Relaxed structures from a DFT study of PH3 adsorbed on Al/Cu-terminated η2-CuAl(001) (axes b < c < a)

They can include metastable forms and reference structures, such as a clean host or a free molecule. Learned potentials proposed many of the starting structures, and made any amorphous part.

A slab (Al60Cu55H3P), relaxed in rev-vdW-DF2 with the first 80 atoms held:
119
Lattice="11.861 0 0 -5.7262 10.3872 0 0 0 27.5" pbc="T T F"
Al 3.222 1.439 6
Cu 5.719 1.651 6.026
Al -0.295 3.516 6
Cu 2.202 3.728 6.026
Al 8.048 5.594 6
Cu -1.315 5.806 6.026
Al 4.531 7.671 6
Cu 7.028 7.883 6.026
Al 1.013 9.749 6
Cu 3.511 9.961 6.026
Al 8.217 1.863 6.053
Al 4.699 3.94 6.053
Al 1.182 6.018 6.053
Al -2.335 8.095 6.053
Al 6.008 10.173 6.053
Cu 1.074 1.818 7.314
Cu 9.417 3.895 7.314
Cu 5.9 5.973 7.314
Cu 2.382 8.05 7.314
Cu -1.135 10.128 7.314
Cu 10.333 1.429 7.399
Cu 6.815 3.507 7.399
Cu 3.298 5.584 7.399
Cu -0.219 7.662 7.399
Cu -3.737 9.739 7.399
Al 5.745 1.694 8.638
Al 2.228 3.772 8.638
Al -1.29 5.849 8.638
Al 7.054 7.926 8.638
Al 3.536 10.004 8.638
Al 2.954 0.985 8.86
Al -0.563 3.063 8.86
Al 7.78 5.14 8.86
Al 4.263 7.217 8.86
Al 0.745 9.295 8.86
Al 0.163 0.276 9.083
Al 8.507 2.353 9.083
Al 4.989 4.431 9.083
Al 1.472 6.508 9.083
Al -2.046 8.586 9.083
Cu 7.436 0.541 10.321
Cu 3.919 2.618 10.321
Cu 0.401 4.696 10.321
Cu -3.116 6.773 10.321
Cu 5.227 8.851 10.321
Cu 4.834 0.152 10.406
Cu 1.317 2.229 10.406
Cu -2.201 4.307 10.406
Cu 6.143 6.384 10.406
Cu 2.625 8.462 10.406
Al 9.552 0.107 11.668
Cu 0.189 0.319 11.694
Al 2.686 0.531 11.72
Al 6.035 2.185 11.668
Cu 8.532 2.397 11.694
Al -0.832 2.608 11.72
Al 2.517 4.262 11.668
Cu 5.015 4.474 11.694
Al 7.512 4.686 11.72
Al -1 6.34 11.668
Cu 1.497 6.551 11.694
Al 3.995 6.763 11.72
Al -4.518 8.417 11.668
Cu -2.02 8.629 11.694
Al 0.477 8.841 11.72
Cu 7.404 0.486 12.982
Cu 3.886 2.564 12.982
Cu 0.369 4.641 12.982
Cu -3.148 6.718 12.982
Cu 5.195 8.796 12.982
Cu 4.802 0.097 13.067
Cu 1.284 2.175 13.067
Cu -2.233 4.252 13.067
Cu 6.111 6.33 13.067
Cu 2.593 8.407 13.067
Al 0.214 0.362 14.305
Al 8.557 2.44 14.305
Al 5.04 4.517 14.305
Al 1.523 6.595 14.305
Al -1.995 8.672 14.305
Al 5.785 1.759 14.536
Al 2.268 3.837 14.539
Al -1.252 5.916 14.539
Al 7.091 7.992 14.536
Al 3.574 10.068 14.535
Al 4.31 7.249 14.746
Al 0.75 9.352 14.746
Al 2.982 1.04 14.758
Al -0.53 3.119 14.768
Al 7.815 5.191 14.758
Cu 10.251 1.291 16.074
Cu 6.734 3.375 16.071
Cu 3.214 5.455 16.075
Cu -0.292 7.526 16.076
Cu -3.812 9.604 16.071
Cu 7.704 0.977 16.171
Cu 4.186 3.063 16.187
Cu 0.666 5.144 16.192
Cu -2.856 7.222 16.187
Cu 5.48 9.295 16.17
Al 0.606 1.016 17.09
Al 8.94 3.098 17.09
Al 5.417 5.164 17.117
Al -1.61 9.315 17.117
Al 1.909 7.249 17.153
Cu 3.06 1.15 17.266
Al 5.539 1.313 17.323
Cu -0.466 3.227 17.283
Al 2.01 3.397 17.32
Cu 7.873 5.312 17.266
Al -1.513 5.477 17.32
Cu 4.36 7.384 17.254
Al 6.819 7.562 17.323
Cu 0.844 9.46 17.255
Al 3.326 9.648 17.39
P 9.508 0.02 19.709
H 10.85 0.165 20.16
H 8.984 1.26 20.172
H 3.296 9.566 20.75

A slab (Al60Cu55H3P), relaxed in rev-vdW-DF2 with the first 80 atoms held:
119
Lattice="11.861 0 0 -5.7262 10.3872 0 0 0 27.5" pbc="T T F"
Al 3.222 1.439 6
Cu 5.719 1.651 6.026
Al -0.295 3.516 6
Cu 2.202 3.728 6.026
Al 8.048 5.594 6
Cu -1.315 5.806 6.026
Al 4.531 7.671 6
Cu 7.028 7.883 6.026
Al 1.013 9.749 6
Cu 3.511 9.961 6.026
Al 8.217 1.863 6.053
Al 4.699 3.94 6.053
Al 1.182 6.018 6.053
Al -2.335 8.095 6.053
Al 6.008 10.173 6.053
Cu 1.074 1.818 7.314
Cu 9.417 3.895 7.314
Cu 5.9 5.973 7.314
Cu 2.382 8.05 7.314
Cu -1.135 10.128 7.314
Cu 10.333 1.429 7.399
Cu 6.815 3.507 7.399
Cu 3.298 5.584 7.399
Cu -0.219 7.662 7.399
Cu -3.737 9.739 7.399
Al 5.745 1.694 8.638
Al 2.228 3.772 8.638
Al -1.29 5.849 8.638
Al 7.054 7.926 8.638
Al 3.536 10.004 8.638
Al 2.954 0.985 8.86
Al -0.563 3.063 8.86
Al 7.78 5.14 8.86
Al 4.263 7.217 8.86
Al 0.745 9.295 8.86
Al 0.163 0.276 9.083
Al 8.507 2.353 9.083
Al 4.989 4.431 9.083
Al 1.472 6.508 9.083
Al -2.046 8.586 9.083
Cu 7.436 0.541 10.321
Cu 3.919 2.618 10.321
Cu 0.401 4.696 10.321
Cu -3.116 6.773 10.321
Cu 5.227 8.851 10.321
Cu 4.834 0.152 10.406
Cu 1.317 2.229 10.406
Cu -2.201 4.307 10.406
Cu 6.143 6.384 10.406
Cu 2.625 8.462 10.406
Al 9.552 0.107 11.668
Cu 0.189 0.319 11.694
Al 2.686 0.531 11.72
Al 6.035 2.185 11.668
Cu 8.532 2.397 11.694
Al -0.832 2.608 11.72
Al 2.517 4.262 11.668
Cu 5.015 4.474 11.694
Al 7.512 4.686 11.72
Al -1 6.34 11.668
Cu 1.497 6.551 11.694
Al 3.995 6.763 11.72
Al -4.518 8.417 11.668
Cu -2.02 8.629 11.694
Al 0.477 8.841 11.72
Cu 7.404 0.486 12.982
Cu 3.886 2.564 12.982
Cu 0.369 4.641 12.982
Cu -3.148 6.718 12.982
Cu 5.195 8.796 12.982
Cu 4.802 0.097 13.067
Cu 1.284 2.175 13.067
Cu -2.233 4.252 13.067
Cu 6.111 6.33 13.067
Cu 2.593 8.407 13.067
Al 0.214 0.362 14.305
Al 8.557 2.44 14.305
Al 5.04 4.517 14.305
Al 1.523 6.595 14.305
Al -1.995 8.672 14.305
Al 5.788 1.76 14.531
Al 2.265 3.842 14.531
Al -1.249 5.917 14.526
Al 7.088 7.984 14.539
Al 3.576 10.072 14.526
Al 2.987 1.041 14.768
Al -0.534 3.115 14.759
Al 7.817 5.187 14.753
Al 4.286 7.272 14.753
Al 0.777 9.346 14.758
Cu 10.248 1.29 16.071
Cu 6.718 3.382 16.077
Cu 3.236 5.438 16.077
Cu -0.301 7.52 16.07
Cu -3.819 9.599 16.075
Cu 7.696 0.978 16.181
Cu 4.174 3.051 16.163
Cu 0.659 5.134 16.181
Cu -2.864 7.211 16.174
Cu 5.489 9.283 16.175
Al 0.586 0.994 17.12
Al 8.917 3.07 17.124
Al 1.901 7.213 17.124
Al -1.621 9.302 17.12
Cu 3.047 1.143 17.283
Al 5.518 1.3 17.296
Cu -0.479 3.218 17.264
Al 1.992 3.382 17.295
Al 5.375 5.083 17.314
Cu 7.868 5.29 17.259
Al -1.528 5.462 17.302
Cu 4.351 7.367 17.259
Al 6.799 7.494 17.298
Cu 0.841 9.443 17.264
Al 3.312 9.608 17.302
P 5.018 4.478 19.703
H 5.56 3.275 20.239
H 3.703 4.371 20.24
H 5.559 5.395 20.648

A slab (Al60Cu55H3P), relaxed in rev-vdW-DF2 with the first 80 atoms held:
119
Lattice="11.861 0 0 -5.7262 10.3872 0 0 0 27.5" pbc="T T F"
Al 3.222 1.439 6
Cu 5.719 1.651 6.026
Al -0.295 3.516 6
Cu 2.202 3.728 6.026
Al 8.048 5.594 6
Cu -1.315 5.806 6.026
Al 4.531 7.671 6
Cu 7.028 7.883 6.026
Al 1.013 9.749 6
Cu 3.511 9.961 6.026
Al 8.217 1.863 6.053
Al 4.699 3.94 6.053
Al 1.182 6.018 6.053
Al -2.335 8.095 6.053
Al 6.008 10.173 6.053
Cu 1.074 1.818 7.314
Cu 9.417 3.895 7.314
Cu 5.9 5.973 7.314
Cu 2.382 8.05 7.314
Cu -1.135 10.128 7.314
Cu 10.333 1.429 7.399
Cu 6.815 3.507 7.399
Cu 3.298 5.584 7.399
Cu -0.219 7.662 7.399
Cu -3.737 9.739 7.399
Al 5.745 1.694 8.638
Al 2.228 3.772 8.638
Al -1.29 5.849 8.638
Al 7.054 7.926 8.638
Al 3.536 10.004 8.638
Al 2.954 0.985 8.86
Al -0.563 3.063 8.86
Al 7.78 5.14 8.86
Al 4.263 7.217 8.86
Al 0.745 9.295 8.86
Al 0.163 0.276 9.083
Al 8.507 2.353 9.083
Al 4.989 4.431 9.083
Al 1.472 6.508 9.083
Al -2.046 8.586 9.083
Cu 7.436 0.541 10.321
Cu 3.919 2.618 10.321
Cu 0.401 4.696 10.321
Cu -3.116 6.773 10.321
Cu 5.227 8.851 10.321
Cu 4.834 0.152 10.406
Cu 1.317 2.229 10.406
Cu -2.201 4.307 10.406
Cu 6.143 6.384 10.406
Cu 2.625 8.462 10.406
Al 9.552 0.107 11.668
Cu 0.189 0.319 11.694
Al 2.686 0.531 11.72
Al 6.035 2.185 11.668
Cu 8.532 2.397 11.694
Al -0.832 2.608 11.72
Al 2.517 4.262 11.668
Cu 5.015 4.474 11.694
Al 7.512 4.686 11.72
Al -1 6.34 11.668
Cu 1.497 6.551 11.694
Al 3.995 6.763 11.72
Al -4.518 8.417 11.668
Cu -2.02 8.629 11.694
Al 0.477 8.841 11.72
Cu 7.404 0.486 12.982
Cu 3.886 2.564 12.982
Cu 0.369 4.641 12.982
Cu -3.148 6.718 12.982
Cu 5.195 8.796 12.982
Cu 4.802 0.097 13.067
Cu 1.284 2.175 13.067
Cu -2.233 4.252 13.067
Cu 6.111 6.33 13.067
Cu 2.593 8.407 13.067
Al 0.214 0.362 14.305
Al 8.557 2.44 14.305
Al 5.04 4.517 14.305
Al 1.523 6.595 14.305
Al -1.995 8.672 14.305
Al 5.775 1.765 14.525
Al 2.269 3.842 14.534
Al -1.242 5.909 14.525
Al 7.102 8 14.52
Al 3.578 10.082 14.52
Al 2.985 1.041 14.763
Al -0.529 3.116 14.763
Al 7.81 5.202 14.762
Al 0.785 9.351 14.762
Al 4.314 7.304 14.858
Cu 10.256 1.294 16.076
Cu 6.747 3.364 16.058
Cu 3.224 5.458 16.078
Cu -0.312 7.532 16.058
Cu -3.818 9.606 16.076
Cu 7.683 0.99 16.155
Cu 4.178 3.062 16.189
Cu 0.664 5.137 16.189
Cu -2.842 7.206 16.155
Cu 5.479 9.277 16.208
Al 0.585 0.991 17.14
Al 8.934 3.077 17.126
Al 5.445 5.16 17.054
Al 1.89 7.26 17.054
Al -1.619 9.31 17.126
Cu 3.048 1.147 17.273
Al 5.518 1.317 17.311
Cu -0.468 3.223 17.273
Al 2.003 3.391 17.319
Cu 7.882 5.303 17.274
Al -1.511 5.468 17.311
Al 6.871 7.553 17.287
Cu 0.839 9.463 17.274
Al 3.297 9.664 17.287
Cu 4.353 7.37 17.496
P 4.252 7.199 19.769
H 4.829 6.081 20.444
H 2.994 7.174 20.445
H 4.855 8.21 20.574

A slab (Al60Cu55H3P), relaxed in rev-vdW-DF2 with the first 80 atoms held:
119
Lattice="11.861 0 0 -5.7262 10.3872 0 0 0 27.5" pbc="T T F"
Al 3.222 1.439 6
Cu 5.719 1.651 6.026
Al -0.295 3.516 6
Cu 2.202 3.728 6.026
Al 8.048 5.594 6
Cu -1.315 5.806 6.026
Al 4.531 7.671 6
Cu 7.028 7.883 6.026
Al 1.013 9.749 6
Cu 3.511 9.961 6.026
Al 8.217 1.863 6.053
Al 4.699 3.94 6.053
Al 1.182 6.018 6.053
Al -2.335 8.095 6.053
Al 6.008 10.173 6.053
Cu 1.074 1.818 7.314
Cu 9.417 3.895 7.314
Cu 5.9 5.973 7.314
Cu 2.382 8.05 7.314
Cu -1.135 10.128 7.314
Cu 10.333 1.429 7.399
Cu 6.815 3.507 7.399
Cu 3.298 5.584 7.399
Cu -0.219 7.662 7.399
Cu -3.737 9.739 7.399
Al 5.745 1.694 8.638
Al 2.228 3.772 8.638
Al -1.29 5.849 8.638
Al 7.054 7.926 8.638
Al 3.536 10.004 8.638
Al 2.954 0.985 8.86
Al -0.563 3.063 8.86
Al 7.78 5.14 8.86
Al 4.263 7.217 8.86
Al 0.745 9.295 8.86
Al 0.163 0.276 9.083
Al 8.507 2.353 9.083
Al 4.989 4.431 9.083
Al 1.472 6.508 9.083
Al -2.046 8.586 9.083
Cu 7.436 0.541 10.321
Cu 3.919 2.618 10.321
Cu 0.401 4.696 10.321
Cu -3.116 6.773 10.321
Cu 5.227 8.851 10.321
Cu 4.834 0.152 10.406
Cu 1.317 2.229 10.406
Cu -2.201 4.307 10.406
Cu 6.143 6.384 10.406
Cu 2.625 8.462 10.406
Al 9.552 0.107 11.668
Cu 0.189 0.319 11.694
Al 2.686 0.531 11.72
Al 6.035 2.185 11.668
Cu 8.532 2.397 11.694
Al -0.832 2.608 11.72
Al 2.517 4.262 11.668
Cu 5.015 4.474 11.694
Al 7.512 4.686 11.72
Al -1 6.34 11.668
Cu 1.497 6.551 11.694
Al 3.995 6.763 11.72
Al -4.518 8.417 11.668
Cu -2.02 8.629 11.694
Al 0.477 8.841 11.72
Cu 7.404 0.486 12.982
Cu 3.886 2.564 12.982
Cu 0.369 4.641 12.982
Cu -3.148 6.718 12.982
Cu 5.195 8.796 12.982
Cu 4.802 0.097 13.067
Cu 1.284 2.175 13.067
Cu -2.233 4.252 13.067
Cu 6.111 6.33 13.067
Cu 2.593 8.407 13.067
Al 0.214 0.362 14.305
Al 8.557 2.44 14.305
Al 5.04 4.517 14.305
Al 1.523 6.595 14.305
Al -1.995 8.672 14.305
Al 5.783 1.759 14.537
Al 2.267 3.836 14.539
Al -1.249 5.914 14.541
Al 7.091 7.994 14.541
Al 3.574 10.07 14.539
Al 2.96 1.043 14.748
Al 0.793 9.328 14.748
Al -0.535 3.119 14.76
Al 7.814 5.197 14.77
Al 4.299 7.269 14.76
Cu 10.258 1.296 16.074
Cu 6.734 3.37 16.077
Cu 3.217 5.454 16.074
Cu -0.303 7.533 16.079
Cu -3.809 9.604 16.079
Cu 7.689 0.988 16.174
Cu 4.188 3.056 16.174
Cu 0.67 5.143 16.189
Cu -2.851 7.223 16.194
Cu 5.489 9.302 16.189
Al 0.6 1.008 17.117
Al 8.951 3.096 17.09
Al 5.424 5.178 17.09
Al 1.901 7.245 17.117
Al -1.607 9.328 17.154
Cu 3.053 1.152 17.258
Cu -0.457 3.229 17.268
Al 2.023 3.392 17.326
Cu 7.878 5.305 17.286
Al -1.507 5.476 17.324
Cu 4.357 7.392 17.268
Al 6.831 7.556 17.324
Cu 0.843 9.463 17.258
Al 3.303 9.641 17.326
Al 5.534 1.337 17.391
P 5.975 2.086 19.716
H 7.316 2.229 20.17
H 5.455 3.331 20.169
H 5.481 1.254 20.761
